DFT results

| compound | system | functional | remark | quadrupole coupling C_Q of ⁶⁷Zn [MHz] |
|---|---|---|---|---|
| non-crystalline Ga-Zn oxide of metal composition Ga:Zn = 1:5 | Zn atom (bonded to 4 O; 3.19 Å from the defect) at an O vacancy holding two H (charge 0; as two H on metals; the missing O was bonded to 1 Ga and 3 Zn; nearest metals Ga at 1.8 Å, Zn at 2.0 Å, Zn at 2.7 Å, Zn at 2.8 Å and Zn at 3.1 Å) | HSE06 on r2SCAN geometries | such values missed their lab check; a learned potential made the glass | 16.6 |